[GGA-PBEsol] Ru substituting for Al at the Σ5 (210)[001] symmetric tilt grain boundary in L1_2-Al₃Sc, one solute per 1.12 nm² of boundary area (remark: not checked against measurements): solute binding energy at the most stable site relative to a substitutional site in bulk Al₃Sc, negative if bound = -0.88 eV